When a Zn atom (bonded to 3 O at 1.80 to 2.14 Å) in low-density non-crystalline InGaZnO$_4$ (mass density 4.75 g/cm³) (no defects, quench #7) is calculated with HSE06 on r2SCAN geometries (remark: such values missed their lab check; a learned potential made the glass), the zinc-67 quadrupolar coupling C_Q is -55.2 MHz.